{"formula": "amorphous phase of In-Ga-Zn-O with 2:1:3 cation stoichiometry", "case": "O atom (bonded to 1 In and 2 Zn; 3.97 Å from the defect) at interstitial H (charge -1; as H on metal; nearest metals Ga at 1.7 Å, Zn at 2.0 Å, Zn at 2.4 Å, Zn at 2.8 Å and Zn at 3.2 Å)", "xc": "HSE06 on r²SCAN geometries", "remark": "such values missed their lab check; a learned potential made the glass; usually not the lowest form at this charge", "oxygen-17 quadrupolar coupling C_Q [MHz]": 5.67}
{"formula": "interstitial Cl in amorphous In-Ga-Zn oxide (In:Ga:Zn = 1:1:4)", "case": "at a site where it rests at charge -1 as a chloride ion, with Cl bonded to Zn at 2.38 Å, Zn at 2.83 Å, Fermi level at the conduction band minimum, against ½Cl2", "xc": "HISS", "remark": "a learned potential made the glass; not checked against measurements; one site in one model", "ΔE_f (charge -1) [eV]": -2.00}
{"formula": "polar orthorhombic (Pca21) Hf0.5Zr0.5O2 with Ge on 6.25% of the cation sites", "case": "stress-free, one quasi-random Hf15Zr15Ge2O64 cell, uniform polarization reversal through the tetragonal structure", "xc": "HSE06 on r²SCAN+rVV10 geometries", "remark": "not checked against measurements", "activation barrier for ferroelectric switching [meV per formula unit]": 24.7}
{"formula": "gaseous RuF2Cl2", "case": "name: dichlorodifluororuthenium", "xc": "ωB97X-D3(BJ)", "remark": "a ground state's spin is unsure", "Hirshfeld atomic charge of Ru [e]": 0.73, "Hirshfeld charge on each F atom [e]": -0.25, "Hirshfeld charge on each Cl atom [e]": -0.11, "Hirshfeld spin population ρ_spin(Ru)": 1.52, "Hirshfeld spin population on each F atom": 0.18, "Hirshfeld spin population on each Cl atom": 0.06}